DFT results

PbZnS2 (P3m1); r²SCAN; ρ_calc: 5.334 g/cc; mean nearest-neighbor separation: 2.461 angstrom; a: 3.898 angstrom; c-axis lattice parameter: 7.964 angstrom; ⟨d⟩ from the Zn site to its 4 NNs: 2.366 angstrom
tetragonal BaLa2SnO6 (P4/mmm); r²SCAN; ρ_calc: 5.619 g/cc; mean nearest-neighbor separation: 2.449 angstrom; a: 4.529 angstrom; c-axis lattice parameter: 9.076 angstrom; ⟨d⟩ from the La site to its 6 NNs: 2.266 angstrom